{"formula": "wurtz-stannite copper zinc silicon sulfide", "case": "-1.5% biaxial strain in the (001) plane", "xc": "PBEsol", "static εr": 9.6}
{"formula": "S1 Se2 Sn3 Te3", "sg": "P3m1, trigonal", "xc": "r2SCAN+rVV10", "remark": "doubtful: it relaxed to a cell whose proportions differ from the given one's by over 8%", "wavenumber of the lowest-lying optical phonon at the Brillouin zone centre (negative if imaginary) [cm^-1]": 16.71}
{"formula": "TiMo2Ru intermetallic", "sg": "F-43m, cubic", "case": "at 9 GPa", "xc": "PBEsol", "wavenumber of the lowest-lying optical phonon at the Brillouin zone centre (negative if imaginary) [cm^-1]": 201.9}
{"formula": "TiV2Cu intermetallic", "sg": "F-43m, cubic", "xc": "PBEsol", "intrinsic resistivity at 300 K [μΩ cm]": 31.4}
{"formula": "ZrTaPt intermetallic", "sg": "P4/nmm, tetragonal", "xc": "r2SCAN", "enthalpy of formation [eV per atom]": -0.53}
{"formula": "B20-type manganese monogermanide", "xc": "HISS", "total magnetic moment per atom [Bohr magnetons per atom]": 1.96, "lab value": "saturation moment per atom 0.95 μB (B20, in a saturating field, 5 K, approximate; field-induced technical saturation above about 13 T, helimagnet, magnetization curves)"}
{"formula": "W3MoC4", "sg": "Pmm2", "xc": "r2SCAN", "length of lattice vector a [Å]": 2.912, "length of lattice vector b [Å]": 5.663, "c lattice constant [Å]": 5.043, "density ρ [g/cm3]": 13.89, "mean nearest-neighbour distance [Å]": 2.195}
{"formula": "lithium barium oxide (Li2BaO2)", "sg": "P-3m1, trigonal", "xc": "vdW-DF-cx", "wavenumber of the lowest-lying optical phonon at the Brillouin zone centre (negative if imaginary) [cm^-1]": 145.8}
{"formula": "Cd2SiO4", "sg": "I-42d", "xc": "PBEsol", "calculated minimum direct energy gap [eV]": 1.566}
{"formula": "Cu2Al2S3Te", "sg": "C2", "case": "+2.25% biaxial strain in the (100) plane", "xc": "PBEsol", "cell volume per atom [Å3/atom]": 20.3}
{"formula": "LaPtPb3", "sg": "I4mm", "xc": "PBEsol", "remark": "doubtful: the cell is unstable against strain in DFT", "C11 [GPa]": 76.98, "C12 [GPa]": 63.02, "C13 [GPa]": 53.68, "C33 [GPa]": 81.19, "C44 [GPa]": -45.40}
{"formula": "potassium silver thorium sulfide (K2Ag2ThS4)", "sg": "C2/m, monoclinic", "xc": "optB86b-vdW", "calculated minimum direct energy gap [eV]": 1.504}
{"formula": "strontium aluminum carbide (SrAl2C2)", "sg": "P-3m1, trigonal", "xc": "PBEsol", "elastic Debye temperature θD [K]": 702.7}
{"formula": "Na6Al2As3P", "sg": "Cm", "xc": "r2SCAN", "length of lattice vector a [Å]": 15.13, "length of lattice vector b [Å]": 6.121, "c lattice constant [Å]": 6.859, "density ρ [g/cm3]": 2.623, "mean nearest-neighbour distance [Å]": 2.677, "lattice parameter β (conventional cell) [deg]": 116.8}
{"formula": "strontium titanium zirconium oxide (Sr3Ti2ZrO9)", "sg": "P-3m1, trigonal", "xc": "r2SCAN", "density ρ [g/cm3]": 5.191, "mean nearest-neighbour distance [Å]": 2.123, "length of lattice vector a [Å]": 5.631, "c lattice constant [Å]": 6.919, "average Zr-site bond length (6 nearest neighbors) [Å]": 2.066}
{"formula": "lithium scandium tantalum oxide (LiSc2TaO6)", "sg": "R3, rhombohedral", "case": "+1.5% biaxial strain in the (0001) plane", "xc": "WC", "energy relative to the unstrained structure [meV/atom]": 4.915, "average in-plane normal stress (+ tensile, − compressive) [GPa]": 4.595}
{"formula": "lanthanum rhodium aluminum germanide (La3RhAl3Ge2)", "sg": "P-62m, hexagonal", "xc": "r2SCAN", "enthalpy of formation [eV per atom]": -0.85}
{"formula": "AgScSnS4", "sg": "Imma", "xc": "PBEsol", "cell volume per atom [Å3/atom]": 21.6}
{"formula": "hafnium zirconium niobium nitride (Hf2ZrNbN4)", "sg": "P-6m2, hexagonal", "xc": "PBEsol", "D(E) averaged from about 0.2 eV below to about 0.2 eV above EF [states/eV per atom]": 0.357, "VRH shear modulus G [GPa]": 164.6, "E_Hill [GPa]": 414.6, "C11 [GPa]": 533.2, "C12 [GPa]": 156.5, "C13 [GPa]": 164.6}
{"formula": "strontium lanthanum gold phosphide (SrLaAu2P2)", "sg": "P-3m1, trigonal", "xc": "PBEsol", "enthalpy of formation [eV per atom]": -1.01}
{"formula": "MgRuPd2", "sg": "P4/mmm", "xc": "PET-OMat-S (machine-learned potential)", "remark": "without LO-TO splitting", "highest-frequency Γ mode without LO–TO splitting [cm^-1]": 289}
{"formula": "Al2 As2 Ga1 P1", "sg": "I-4m2, tetragonal", "case": "-1% uniaxial strain along [001]", "xc": "vdW-DF3-opt1", "cell volume per atom [Å3/atom]": 22.0}
{"formula": "In3Ga2Bi5 intermetallic", "sg": "R3m, rhombohedral", "xc": "PET-OMAD-S (machine-learned potential)", "wavenumber of the lowest-lying optical phonon at the Brillouin zone centre (negative if imaginary) [cm^-1]": 18.41}
{"formula": "stannite CuZn2InS4", "case": "+1.6% uniaxial strain along [110]", "xc": "r2SCANh", "calculated bandgap [eV]": 1.87}